Formula, Theory, d(P-N) to the leaving ligand in the reactant [Å], Total Wiberg-Mayer bond order to the leaving ligand, Relaxed force constant of the bond that breaks [N/m], Atoms-in-molecules (AIM) charge on the leaving ligand in the reactant [e], D_e (frozen fragment geometries) [kJ mol⁻¹]
gas-phase reaction P(NEtMe)3 → P(NEtMe)2 + NEtMe, PBE0-D3(BJ), 1.736, 0.83, 332, -0.68, 323
gas-phase reaction PCl2(NiPr2) → PCl2 + NiPr2, PBE0-D3(BJ), 1.647, 1.06, 486, -0.64, 329
gas-phase reaction P(NEt2)3 → P(NEt2)2 + NEt2, PBE0-D3(BJ), 1.735, 0.83, 332, -0.68, 325